Simulation summary

According to MACE-MPA-0 (machine-learned potential), Pb4HgS3Se2 (space group No. 107) has a lowest optical phonon at the zone centre (negative if imaginary) of 15.87 cm⁻¹.
According to r2SCAN, Cd4MgS4Se (space group R3m) has a lowest optical phonon at the zone centre (negative if imaginary) of 28.07 cm⁻¹.
At the PBEsol level, cesium potassium indium bromide (Cs2KInBr4) (space group No. 10) (at a pressure of 4.5 GPa) shows a lowest optical phonon at the zone centre (negative if imaginary) of -26.79 cm⁻¹, a mean electronic relative permittivity of 3.799 and a long-wavelength refractive index (mean over directions) of 1.949.
At the r2SCAN level, Co2NiCu3Sn6 (space group R-3) (at 4 GPa) shows a lowest optical phonon at the zone centre (negative if imaginary) of 82.93 cm⁻¹.
At the PET-OMat-S (machine-learned potential) level, calcium ruthenium antimonide (CaRu2Sb2) (space group No. 139) shows a lowest optical phonon at the zone centre (negative if imaginary) of 95.64 cm⁻¹.
According to r2SCAN+D3(BJ)-ATM, BaCdH2O2F2 (space group No. 6) has a lowest optical phonon at the zone centre (negative if imaginary) of 53.07 cm⁻¹, a mean electronic relative permittivity of 2.633 and a long-wavelength refractive index (mean over directions) of 1.623.
According to PET-MAD-S 1.6 (machine-learned potential), ScCuSe2 (space group R-3m) has a lowest optical phonon at the zone centre (negative if imaginary) of 61.01 cm⁻¹.
According to r2SCAN+D3(BJ)-ATM, Ba2TlTaO6 (space group Fm-3m) has a lowest optical phonon at the zone centre (negative if imaginary) of -87.82 cm⁻¹, a mean electronic relative permittivity of 4.823, a long-wavelength refractive index (mean over directions) of 2.196 and a birefringence (extraordinary less ordinary index) of 0.000.
At the MACE-MPA-0 (machine-learned potential) level, titanium molybdenum nitride (Ti3MoN2) (space group No. 74) shows a lowest optical phonon at the zone centre (negative if imaginary) of 54.64 cm⁻¹.
At the HSE06 level, CaCuPtSi2 (space group I-4m2) shows a lowest optical phonon at the zone centre (negative if imaginary) of 93.43 cm⁻¹.
At the PBEsol level, potassium hexafluororuthenate(V) (space group No. 149) shows a lowest optical phonon at the zone centre (negative if imaginary) of 23.04 cm⁻¹.
At the SevenNet-l3i5 (machine-learned potential) level, PdB2O4 (space group No. 15) shows a lowest optical phonon at the zone centre (negative if imaginary) of 105.0 cm⁻¹.
According to r2SCAN+rVV10, ZrWS3Te (space group No. 156) has a lowest optical phonon at the zone centre (negative if imaginary) of 21.35 cm⁻¹.
According to r2SCAN, the Cu-In compound Cu5In (space group No. 189) has a lowest optical phonon at the zone centre (negative if imaginary) of 103.0 cm⁻¹.
According to HSE06, Hf4P (space group Pm-3m) has a lowest optical phonon at the zone centre (negative if imaginary) of -70.35 cm⁻¹.
At the AM05 level, strontium iridium arsenide (SrIr2As2) (space group No. 139) shows a lowest optical phonon at the zone centre (negative if imaginary) of 90.40 cm⁻¹.